Computed values

ordered CdInAl0.5Ga0.5O4 [R3m] by MACE-MPA-0 (machine-learned potential) (remark: doubtful: the cell and its end members may not have kept one structure) => energy of mixing from CdInAlO4 and CdInGaO4 in the R3m structure 1.588 meV/atom